1. reaction Ni(CH2CHCH2)(Cp)* + O* → Ni(CH2CHCH2)* + cyclo[CH(O)CHCHCHCH]* on Ni(111): r2SCAN+rVV10//rev-vdW-DF2 (remark: the same calculation in rev-vdW-DF2 missed its lab check; its magnetic state may differ from rev-vdW-DF2's; the path may rise further; a lower minimum lies just before the saddle; only an estimate, as no saddle converged) activation energy relative to the separately adsorbed reactants 0.27 eV
2. surface step NH3* + O* → NH2* + OH* on the (100) face of iridium: r2SCAN+rVV10//rev-vdW-DF2 (remark: the same calculation in rev-vdW-DF2 missed its lab check; a lower minimum lies just before the saddle) activation energy relative to the separately adsorbed reactants 0.50 eV